Computed values

Formula & Symmetry & Case & Method & Remark & Result \\
\hline
In6 Pd6 Sr1 & C2/m, no. 12 & neutral V$_{In}$ center (site 3 of 3), 26-atom supercell, referenced to the pure elements & DFT-HSE06 & doubtful: it includes the strain energy of another functional's geometry & ΔE$_{f}$ 1.85 eV \\
Al3 Cu2 Sr1 & P6/mmm, no. 191 & - & DFT-r2SCAN & - & cell parameter a 5.499 angstrom; unit cell dimension c 4.102 angstrom; crystallographic density D$_{x}$ 4.570 g cm⁻³; average nearest-neighbor distance 2.691 angstrom; mean bond length at the Sr site for 18-fold coordination 3.345 angstrom \\
C4 V3 Zr1 & R$\bar{3}$m, no. 166 & - & PET-MAD-S 1.6 (machine-learned potential) & - & G$_{Hill}$ 169.2 GPa; Young's modulus E in the Hill approximation 410.4 GPa; elastic modulus C$_{11}$ 447.7 GPa; elastic modulus C$_{12}$ 120.4 GPa; elastic modulus C$_{13}$ 143.8 GPa; elastic modulus C$_{33}$ 429.2 GPa \\
Mo1 Rh1 Zr6 & I4/mmm, no. 139 & (100) slab, film 11.6 angstroms in thickness & DFT-PBEsol & - & electron work function 4.04 eV \\
Zr2Sn3S5Se5 & P3m1 & Br substituting for S (site 3 of 5), 1 in 15 & HSE06+D3(BJ) & - & calculated E$_{gap}$ (HOMO-LUMO) 0.000 eV \\
La2FeCoO6 & R-3 & - & DFT-HSE06 & - & calculated maximum bandgap in the neighbourhood of the Fermi energy 3.042 eV; calculated E$_{gap}$ (HOMO-LUMO) 3.042 eV; highest spin magnetic moment among all atomic sites 4.094 Bohr magnetons \\
Al1 Ga1 S2 Se2 Zn1 & P222, no. 16 & - & DFT (LDA) & - & average volume per atom 21.3 Å3/atom \\
Pb7 S2 Se3 Te2 & P$\bar{1}$, no. 2 & Bi$_{Se}$ center (site 1 of 2), 1 out of 6 & SCAN & - & calculated maximum bandgap in the neighbourhood of the Fermi energy 0.541 eV; calculated E$_{gap}$ (HOMO-LUMO) 0.000 eV \\
Al6 Au3 Sr2 & P$\bar{6}$2m, no. 189 & - & PET-OMAD-S (machine-learned potential) & - & elastic modulus C$_{44}$ 34.09 GPa; ν$_{H}$ 0.315; longitudinal wave velocity of the polycrystalline aggregate 4.035 km s⁻¹; transverse sound velocity v$_{t}$ of the polycrystalline aggregate 2.098 km s⁻¹; elastic-constant Debye temperature T$_{D}$ 253.9 K \\
Ag2 Ge1 In2 Se6 & Cc, no. 9 & vanadium-for-Ge substitution, 1 out of 4 & DFT-r2SCAN & - & total spin moment per cell 1 Bohr magnetons; highest spin magnetic moment among all atomic sites 1.049 Bohr magnetons \\
Ag1 O2 Rb1 & C2/c, no. 15 & (100) slab, film 9.8 angstroms in thickness & r2SCAN+D3(BJ) & - & E$_{vac}$ − E$_{CBM}$ 4.72 eV \\
Ag2 Hg1 S2 Sn1 Te2 & C2, no. 5 & P$_{S}$ center, 1 out of 8 & DFT-r2SCAN & - & calculated E$_{gap}$ (HOMO-LUMO) 0.000 eV \\
ferberite (FeWO$_{4}$) & - & (001) slab, film 4.9 angstroms in thickness & r2SCAN+rVV10 & - & net magnetization 0.67 μ_B/atom \\
C2 N5 Nb6 Ta1 & P$\bar{6}$m2, no. 187 & - & SevenNet-0 (machine-learned potential) & - & formation energy from the elements -0.73 eV per atom \\
Al2 C2 Ta1 Ti3 & P3m1, no. 156 & (11$\bar{2}$0) slab, film 4.6 angstroms in thickness & DFT-HSE06 & doubtful: it includes the strain energy of another functional's geometry & E$_{surf}$ 2.79 J/m2 \\
Al2 Cr1 & I4$_{1}$/amd, no. 141 & (001) slab, film 5.8 angstroms in thickness & DFT-PBEsol & - & DOS near E$_{F}$ (about ±0.2 eV) 0.791 states/eV per atom; spin polarization near the Fermi level 7.74 %; highest spin magnetic moment among all atomic sites 2.609 Bohr magnetons \\
Si4 Y3 Zn2 & C2/m, no. 12 & - & DFT-r2SCAN & - & average volume per atom 19.2 Å3/atom \\
Pd2 Ta1 Zn1 & - & (110)-cut slab, thickness ≈ 8 Å, Co substituted for the outermost Pd & DFT-HSE06 & doubtful & electron work function 4.35 eV \\
MgSn2O3 & Pmmn & neutral Mg vacancy, 24-atom cell, from the pure elements & DFT (LDA) & doubtful: it includes the strain energy of another functional's geometry & ΔE$_{f}$ 4.77 eV \\
Ca3Ni4In4 & I-43m & (001) surface, 3.8 Å film & DFT (LDA) & doubtful: it includes the strain energy of another functional's geometry & E$_{surf}$ 1.32 J/m2 \\
Al5 Co1 & P$\bar{3}$m1, no. 164 & - & DFT-PBEsol & - & cell parameter a 2.794 angstrom; unit cell dimension c 13.10 angstrom \\
Si4PN3 & C2/m & - & vdW-DF2 & - & formation energy from the elements -0.43 eV per atom \\
Ni5 Si1 & Cmmm, no. 65 & (010) slab, film 10.2 angstroms in thickness & DFT-HSE06 & doubtful & electron work function 4.64 eV \\
Ca1 P1 Pt3 & I4mm, no. 107 & (100) slab, film 6.0 angstroms in thickness & r2SCAN+SOC & - & electron work function 4.11 eV \\